DFT results

revTPSS run on MgSc2C2 (space group P-6m2), -0.5% (0001) biaxial strain finished: theoretical bandgap energy = 0.0 eV
MACE-MPA-0 (machine-learned potential) run on HfTiV2N4 (space group P2/m) (remark: without LO-TO splitting) finished: highest Γ-point phonon frequency = 572 cm⁻¹
r2SCAN+rVV10 run on SnNbS2Se2 (space group P3m1), at 4 gigapascals finished: average DOS within approximately ±0.2 eV of the Fermi level = 0.476 states/eV per atom
PBE+D3 run on CaFCl (space group P63/mmc) finished: electron band mass = 0.55 m_e